TlDy4In3Se8 (No. 166) / r2SCAN+rVV10 / D_calc 6.79 g/cm³ / decomposition energy ΔEd (compound minus competing phases) 28 meV/atom